Compound & Case & Theory & Remark & Thermochemical threshold E$_{th}$(0 K) [eV] \\
\hline
the gas-phase dissociative electron attachment e⁻ + MoMeF3 → MoMeF2 + F⁻ & - & B2GP-PLYP-D3(BJ)//ωB97X-D3(BJ) & not checked against measurements & 1.73 \\
electron-impact fragmentation of IrCl(OH) gas into the cation Ir(OH)⁺ and the atomic anion Cl⁻ & - & CCSD(T)//ωB97X-D3(BJ) & not checked against measurements & 9.21 \\
the gas-phase ion-pair formation e⁻ + Si(NMe2)3(OiPr) → Si(NMe2)3⁺ + OiPr⁻ + e⁻ & - & r2SCAN-D4//ωB97X-D3(BJ) & not checked against measurements & 8.24 \\
gas-phase dissociative electron attachment e⁻ + SnCl3(OMe) → SnCl3 + OCH3⁻ & - & ωB97M-V//ωB97X-D3(BJ) & not checked against measurements & 1.55 \\
gas-phase dissociative electron attachment e⁻ + CH2NMe2 → MeN=CH2 + CH3⁻ & parent molecule: dimethylaminomethyl radical & CCSD(T)//ωB97X-D3(BJ) & not checked against measurements & 0.72 \\
OsO⁻ formation by electron attachment to gas-phase OsO$_{2}$ with loss of a neutral oxygen atom & - & r2SCAN-D4//ωB97X-D3(BJ) & not checked against measurements & 4.72 \\
gas-phase DI process GaH$_{3}$(C$_{2}$H$_{4}$) + e⁻ → C$_{2}$H$_{4}$ + [GaH$_{3}$]⁺ (loosely bound adduct of its fragments) + 2 e⁻ & - & ωB97M-V//ωB97X-D3(BJ) & not checked against measurements & 10.58 \\
the gas-phase dissociative ionization e⁻ + SiCl(NCO) → SiCl⁺ + NCO + 2 e⁻ & - & CCSD(T)//ωB97X-D3(BJ) & not checked against measurements & 12.02 \\
gas-phase electron-impact dissociative ionization CF$_{3}$CH$_{2}$OH + e⁻ → OCH$_{2}$CF$_{3}$⁺ (rearranged) + H + 2e⁻ & parent molecule: 2,2,2-trifluoroethanol & B2GP-PLYP-D3(BJ)//ωB97X-D3(BJ) & this method's mean absolute error is over its lab check's limit & 12.24 \\
EI fragmentation Ni(CO)$_{2}$ + e⁻ → [CO]⁺ + Ni(CO) + 2e⁻ (gas phase) & - & PBE0-D3(BJ)//ωB97X-D3(BJ) & not checked against measurements & 15.93 \\
gas-phase dissociative electron attachment e⁻ + TiF4(NMe3) → TiF4⁻ + NMe3 & - & PBE0-D3(BJ)//ωB97X-D3(BJ) & not checked against measurements & -0.67 \\
the gas-phase dissociative ionization e⁻ + SnMe3Br → SnMe3 + Br⁺ + 2 e⁻ & - & B2GP-PLYP-D3(BJ)//ωB97X-D3(BJ) & not checked against measurements & 15.39 \\
gas-phase electron-impact dissociative ionization e + Mn(CO)4 → Mn(CO)3⁺ + CO + 2e & - & ωB97M-V//ωB97X-D3(BJ) & not checked against measurements; far from the other functionals; a ground state's spin is unsure & 7.28 \\
gas-phase electron-impact dissociative ionization Ir(O$_{2}$CH)$_{2}$ + e⁻ → O$_{2}$CH⁺ (rearranged) + Ir(O$_{2}$CH) + 2e⁻ & - & CCSD(T)//ωB97X-D3(BJ) & not checked against measurements; a ground state's spin is unsure & 12.65 \\
CH$_{3}$CHI⁻ formation by electron attachment to gas-phase C$_{2}$H$_{5}$I with loss of a neutral hydrogen atom & parent molecule: iodoethane & r2SCAN-D4//ωB97X-D3(BJ) & not checked against measurements & 3.20 \\
gas-phase dissociative ionization e⁻ + (CH2SiH2)2 → C2H7Si2⁺ (SMILES [CH]1[SiH2]C[SiH2]1) (rearranged) + H + 2 e⁻ & parent molecule: 1,3-disilacyclobutane & r2SCAN-D4//ωB97X-D3(BJ) & not checked against measurements & 10.63 \\